Simulation summary

compound  space group  system  method  result
tetragonal Cd$_2$SSe  P$\bar{4}$m2, no. 115  biaxially strained by +4.5% in the (110) plane, cell otherwise fixed  evGW@r2SCAN  computed minimum direct energy gap 1.495 eV
monoclinic NaK$_{2}$RbCl$_{4}$  No. 10  -  TM  computed minimum direct energy gap 4.906 eV
orthorhombic Pb$_3$ZnSn$_2$Te$_6$  Amm2, no. 38  -  HISS  computed minimum direct energy gap 0.860 eV
trigonal Cs$_2$TiCl$_6$  P$\bar{3}$m1, no. 164  -  hybrid DFT (HSE06)  computed minimum direct energy gap 3.564 eV
Hf2TiRu3Fe3Ge3  Imm2  -  B1WC  computed minimum direct energy gap 1.120 eV
monoclinic Ga$_2$AlSbTe$_3$  Cm, no. 8  -  hybrid DFT (HSE06)  computed minimum direct energy gap 0.813 eV; hole eff. mass (directional harmonic avg.) 0.572 m_0
rhombohedral LaAlPAs  R3m, no. 160  -  sX-LDA  computed minimum direct energy gap 1.575 eV
trigonal RbKPdC$_2$  P3m1, no. 156  -  hybrid DFT (HSE06)  computed minimum direct energy gap 2.394 eV